Within r²SCAN, boron incorporated on the silicon sublattice complexed with phosphorus incorporated on the silicon sublattice in β-SiC (in its lowest form at each charge) (remark: not checked against measurements) is found to have a lowest principal elastic dipole moment at charge 0 (positive sign: defect expands the lattice) of -12.8 eV, an intermediate principal elastic dipole component, charge 0 (sign convention: positive = expansive) of -12.7 eV and a largest principal value of the elastic dipole tensor in charge state 0 (positive for lattice expansion) of -12.0 eV.